[DFT (LDA)] BiAsSe3 (space group #160), Ni-for-As substitution, 1 out of 7 (remark: doubtful: the moment doesn't fit the electron count, so bands are partly filled on this k-mesh): total spin magnetic moment of the cell = 1.387 Bohr magnetons, maximum local spin moment = 0.781 Bohr magnetons
[DFT-PBEsol] BaNiO3 (space group #186), Zn-for-Ni substitution, 1 out of 6: total spin magnetic moment of the cell = 1.9 Bohr magnetons, maximum local spin moment = 0.162 Bohr magnetons
[LMBJ] AlBN2 (space group #115), neutral Al-site vacancy, 32-atom host supercell (remark: doubtful): total spin magnetic moment of the cell = 1 Bohr magnetons, maximum local spin moment = 0.408 Bohr magnetons
[DFT-r2SCAN] Ba6Ni2SiO7 (space group #1), dopants on nearby sites: total spin magnetic moment of the cell = 6 Bohr magnetons, maximum local spin moment = 1.426 Bohr magnetons, E_int of the pair (< 0 for attraction) = -2.026 eV
[SCAN] Cd2SnO4 (space group #55), neutral Sn-site vacancy, 28-atom host supercell: total spin magnetic moment of the cell = 4 Bohr magnetons, maximum local spin moment = 0.718 Bohr magnetons
[OFR2] Sc3PdAg3O8 (space group #12), neutral Sc-site vacancy (site 1 of 2), 30-atom host supercell: total spin magnetic moment of the cell = 3 Bohr magnetons, maximum local spin moment = 0.320 Bohr magnetons
[r²SCAN+rVV10] MoTe2 (space group #187), As-for-Te substitution (site 2 of 3), x_As = 2.38%: total spin magnetic moment of the cell = 1 Bohr magnetons, maximum local spin moment = 0.193 Bohr magnetons
[DFT-PBEsol] NaGaCl4 (space group #19), Cd-for-Na substitution, 1 out of 4 (remark: doubtful): total spin magnetic moment of the cell = 0.500 Bohr magnetons, maximum local spin moment = 0.223 Bohr magnetons
[DFT-PBEsol] Cu2CdSnTe4 (space group #121), Ir-for-Cd substitution, 1 out of 4 (remark: doubtful: the moment doesn't fit the electron count, so bands are partly filled on this k-mesh): total spin magnetic moment of the cell = 0.528 Bohr magnetons, maximum local spin moment = 0.127 Bohr magnetons
[HSE12] ordered MoVS1.5Te2.5 (space group #156), neutral S-site vacancy (site 2 of 3), 36-atom host supercell: total spin magnetic moment of the cell = 8.045 Bohr magnetons, maximum local spin moment = 1.926 Bohr magnetons
[DFT-r2SCAN] B-type Sc2O3 (space group C2/m), Cd substituting for Sc (site 2 of 3), 1 in 18: total spin magnetic moment of the cell = 0.988 Bohr magnetons, maximum local spin moment = 0.222 Bohr magnetons
[DFT-r2SCAN] clausthalite (PbSe), Pt-for-Pb substitution, 1 out of 16 (remark: doubtful: the moment doesn't fit the electron count, so bands are partly filled on this k-mesh): total spin magnetic moment of the cell = 0.510 Bohr magnetons, maximum local spin moment = 0.185 Bohr magnetons
[optPBE-vdW] Ga6AlP5As2 (space group #8), neutral P-site vacancy (site 5 of 5), 42-atom host supercell: total spin magnetic moment of the cell = 0.989 Bohr magnetons, maximum local spin moment = 0.159 Bohr magnetons
[r²SCAN+D3(BJ)-ATM] CaTiO3 (space group #74), As-for-O substitution (4-fold site), 1 out of 24: total spin magnetic moment of the cell = 1 Bohr magnetons, maximum local spin moment = 0.378 Bohr magnetons
[WC] H2CuFe2As2O10 (space group P-1), Sn substituting for As, 1 in 4 (remark: not the ground state; doubtful): total spin magnetic moment of the cell = 17 Bohr magnetons, maximum local spin moment = 4.004 Bohr magnetons
[DFT-HSE06] Mg2RuCoSb2 (space group #15), neutral Mg antisite on the Co site, 24-atom host supercell (remark: doubtful: the cells may be in different spin or electronic states, so their differences needn't come from the stated change): total spin magnetic moment of the cell = 3.211 Bohr magnetons, maximum local spin moment = 1.637 Bohr magnetons